{"formula": "orthorhombic-phase Hf₀.₅Zr₀.₅O₂ layer contacted on both sides by W(001), with oxygen added at 6.0 atoms nm⁻²", "case": "Zr atom (bonded to 7 O at 2.04 to 2.33 Å; 3.1 Å into the orthorhombic Hf0.5Zr0.5O2 from the electrode's outer plane that the polarization points towards) in a stack", "xc": "r²SCAN ΔSCF", "remark": "atoms' shifts narrowly missed their lab check; one small model of the interface; the stack has a lower, rebuilt form; a final state screened by an electron from the metal, up to 1 eV under the poorly screened one; the oxide's binding energies are probably too high", "Fermi-referenced Zr 3d binding energy of the solid minus the vacuum-referenced value for ZrF₄ gas [eV]": -9.32}
{"formula": "Si(OEt)4 adsorbed on a free monolayer of h-BN", "case": "molecular adsorption, coverage 0.74 nm⁻²", "xc": "ωB97M-V//r²SCAN+rVV10", "remark": "not checked against measurements", "adsorption energy E_ads (negative = exothermic) [eV]": -0.85}
{"formula": "gas-phase dissociation BMe2Br → BMeBr + CH3", "xc": "B2GP-PLYP-D3(BJ)//ωB97X-D3(BJ)", "remark": "not checked against measurements", "bond dissociation energy at 0 K [eV]": 4.38}
{"formula": "symmetric Σ13 [1̄11] tilt boundary on (431) planes in CsCl-type RhAl", "xc": "r²SCAN", "largest cavity radius, center to nearest nucleus [angstrom]": 2.02}
{"formula": "InGaZnO₄", "sg": "P2/m", "case": "(Oᵢ + Hf_{In}) complex, ordered cation arrangement, most stable geometry at each charge q", "xc": "DD-r²SCAN", "remark": "not checked against measurements", "lowest principal elastic dipole moment at charge -1 and EF = Ev (positive sign: defect expands the lattice) [eV]": -1.3, "intermediate principal component of the defect elastic dipole in charge state -1, Fermi energy at the valence-band maximum, positive for a defect that expands the host [eV]": 5.0, "largest elastic dipole eigenvalue at charge -1, Fermi energy at the valence-band maximum (positive if the lattice expands) [eV]": 11.9}
{"formula": "reaction (Cp)* → cyclo[CCHCHCHCH]* + H* on Ni/Si-terminated NiSi(111) precovered with 13.0 Si per nm²", "case": "in-plane cell area 1.16 nm²", "xc": "optB88-vdW//rev-vdW-DF2", "remark": "the same calculation in rev-vdW-DF2 missed its lab check on clean surfaces' barriers", "Ea from the adsorbed reactant [eV]": 1.32, "activation energy of the reverse reaction from the separately adsorbed products [eV]": 1.55, "ΔETS relative to the clean surface (gas-phase reference for both) [eV]": 0.48}
{"formula": "OsO₂Cl⁺ + Cl + 2e⁻ channel in electron ionization of gaseous OsO₂Cl₂", "xc": "B2GP-PLYP-D3(BJ)//ωB97X-D3(BJ)", "remark": "not checked against measurements", "0 K thermochemical threshold energy [eV]": 12.22}
{"formula": "cation-anion co-doped bulk AlN in the graphite-like hexagonal phase (sheets held planar, Zn replacing 8.33% of cations and O replacing 8.33% of anions)", "case": "zero pressure, one Al₄₄Zn₄N₄₄O₄ SQS", "xc": "HSE06 on r²SCAN+rVV10 geometries", "remark": "not checked against measurements", "ΔE vs. wurtzite (B4) [meV per formula unit]": 222.9}
{"formula": "the reaction Al(N(CH3)2)Cl* → Al(N(CH3)2)* + Cl* on Al-terminated Al3Ta(110)", "xc": "r²SCAN+rVV10//rev-vdW-DF2", "remark": "the same calculation in rev-vdW-DF2 missed its lab check; the top lies below the separated reactants or products", "Ea from the adsorbed reactant [eV]": 0.85}
{"formula": "subsurface hydrogen occupying an interstitial position in Ir(111)", "case": "H coverage 15.5 atoms/nm² (9 per cell), most weakly bound atom at its most stable site 2.15–4.3 Å below the surface, the rest staying adsorbed", "xc": "rev-vdW-DF2", "maximum host-atom displacement induced by all H atoms in the cell [angstrom]": 0.12, "energy cost of the host-lattice distortion caused by all H atoms in the cell together [eV]": 0.37}
{"formula": "gaseous WOI2⁺", "case": "doublet, cation of: diiodooxotungsten", "xc": "ωB97X-D3(BJ)", "W Hirshfeld charge [e]": 0.70, "O Hirshfeld charge [e]": -0.18, "partial charge per I atom (Hirshfeld) [e]": 0.24, "net Hirshfeld spin population at the W site": 0.99, "net Hirshfeld spin population at the O site": -0.02, "spin population (Hirshfeld) of each iodine atom": 0.01}
{"formula": "polar orthorhombic (Pca21) Hf₀.₅Zr₀.₅O₂ with Ba on 3.12% of the cation sites and compensating vacancies on 1.56% of the O sites", "case": "(111)-oriented film at 0% biaxial strain, single Zr₁₆Hf₁₅BaO₆₃ special quasirandom structure", "xc": "r²SCAN", "remark": "not checked against measurements", "unit-cell dimension a [angstrom]": 5.286, "unit-cell dimension along the b axis [angstrom]": 5.057, "c [angstrom]": 5.103}